| crystal | symmetry | case | functional | result |
|---|---|---|---|---|
| ZnGa4Al5 | P2/m, #10 | (110) facet, thickness t = 4.1 Å | HSEsol | mean density of states in a window of roughly ±0.2 eV centred on E_F 0.331 states/eV per atom |
| Ra2ZrO4 | I4/mmm | - | PET-MAD-S 1.6 (machine-learned potential) | elastic constant C44 34.78 GPa; ν_H 0.282; aggregate compressional wave velocity V_P 4.426 km/s; shear sound speed (polycrystalline) 2.438 km/s; Debye temperature from elastic constants 307.8 K |
| YScCu2O4 | P-3m1, #164 | - | r²SCAN+rVV10 | heat of formation -2.59 eV per atom |
| Ti3CAsN | P-3m1, #164 | O_N center, 1 out of 8 | MACE-MPA-0 (machine-learned potential) | substitutional energy -1.46 eV |
| Ti3W4 | R-3m, #166 | (0001) facet, thickness t = 12.7 Å | PET-OMAD-S (machine-learned potential) | γ_surf 3.29 J/m^2 |
| Sc6SiAs2Se3 | C2/m, #12 | neutral V_As center, 36-atom simulation cell, with respect to the elemental phases | r²SCAN | defect formation enthalpy ΔH_f 3.93 eV |
| Ge3SeTe2 | P3m1, #156 | (11-20) facet, thickness t = 4.1 Å | r²SCAN | E_vac − E_VBM 5.05 eV |
| LaFeSi2 | Cmcm | (100) surface, 6.2 Å film | optB88-vdW | work function φ 3.38 eV |